Computed values

With PBE0-D3(BJ)//ωB97X-D3(BJ), we obtain for electron attachment to an isolated Pb(OH)3 molecule with dissociation into neutral Pb(OH)2 and the OH⁻ anion (remark: not checked against measurements) a thermochemical threshold energy at 0 K of -0.64 eV.

Calculations on As on Si's site next to N on O's site in α-quartz SiO2 (space group P3221) (charge -1, spin 1/2, about C1 symmetry, nucleus: Si with 4 O at 1.60 to 1.63 Å, 3.08 Å from the atom with the most spin) with DD-PBE0 on HSE06 geometries (remark: this charge is never the stable one; the isotropic part lacks core polarization) yield an isotropic ²⁹Si hyperfine coupling a of 13.6 MHz and an axial ²⁹Si hyperfine coupling b (A∥ = a + 2b) of -0.82 MHz.

Calculations on a 3-layer stack of WS2 in AbA CaC AcA stacking (sites lettered from the bottom, anions in capitals) with LDA (remark: not checked against measurements; the LDA lacks long-range dispersion) yield an interlayer binding energy (per interface) of 12.40 meV/Å².

With ωB97M-V without VV10//ωB97X-D3(BJ), we obtain for gaseous Ir(dmae)2 (name: bis(2-dimethylaminoethoxo)iridium) a dipole moment of 0.13 D.